Calculated properties

* Na3Cu3Sb2 (space group R-3m): DFT (r2SCAN) energy above hull 46 meV/atom, cohesive energy 2.77 eV/atom, density 4.70 g/cm³, formation energy with spin-orbit coupling -0.268 eV/atom
* Ba2SeF2 (space group Fddd, no. 70): r2SCAN+rVV10 energy above hull 78 meV/atom, cohesive energy 5.20 eV/atom, density 5.02 g/cm³
* CrFe11Si4 (space group R-3m): DFT (r2SCAN) log moment slope with log volume 1.39, hydrostatic bulk modulus 184 GPa
* KBiNO3Cl3 (space group P2_1/c, no. 14): r2SCAN shifted to the HSE06 gap refractive index at 589 nm (along b) 1.87, refractive index at 589 nm (at 14° from a) 1.90, refractive index at 589 nm (at 27° from c) 1.93
* CoPdPt2 (space group P4/mmm): DFT (r2SCAN) elastic constant (C11) 426 GPa, elastic constant (C12) 108 GPa, elastic constant (C13) 172 GPa, elastic constant (C33) 300 GPa, elastic constant (C44) 100 GPa, elastic constant (C66) 51.1 GPa
* Cd2RuH6 (space group Fm-3m, no. 225): DFT (r2SCAN) formation energy -0.01 eV/atom
* Ir7Y3Si4 (space group C2/m, no. 12): DFT (r2SCAN) colour CIELAB (L*) 77, colour CIELAB (a*) 2, colour CIELAB (b*) 1, colour CIELAB (C*) 2
* UCaRb2S4 (space group P2/m, no. 10): r2SCAN+rVV10 electron mass (at 2° from a) 2.2 m_e, electron mass (along b) 2.4 m_e